Simulation summary

r2SCAN meta-GGA gives an O vacancy holding two H (charge +2) in amorphous InGaZnO4 generated with a cooling rate of 3 K/ps (remark: not checked against measurements; a learned potential made the glass; with the core hole its sign may differ; some sites include a lasting rearrangement of the glass) a scatter (1σ) of the initial-state O 1s binding-energy shift (among 8 sites, each averaged over the O other than a hydroxyl's within 4 Å of the defect, relative to the same atoms without it) of 0.07 eV.
r2SCAN meta-GGA gives an O vacancy holding one H (charge -1; with two electrons trapped on metals) in a-InZnO (In:Zn = 1:3) (remark: not checked against measurements; a learned potential made the glass; with the core hole its sign may differ; most sites may ionize in a larger cell; some sites aren't minima in HSE06; some sites include a lasting rearrangement of the glass; most sites are probably less stable than at charge +1) a scatter (1σ) of the initial-state O 1s binding-energy shift (among 27 sites, each averaged over the O within 4 Å of the defect, relative to the same atoms without it) of 0.06 eV.
r2SCAN meta-GGA gives an O vacancy holding two H (charge +2) in amorphous In-Zn oxide (In:Zn = 1:5) (remark: not checked against measurements; a learned potential made the glass; with the core hole its sign may differ; some sites include a lasting rearrangement of the glass) a scatter (1σ) of the initial-state O 1s binding-energy shift (among 6 sites, each averaged over the O other than a hydroxyl's within 4 Å of the defect, relative to the same atoms without it) of 0.05 eV.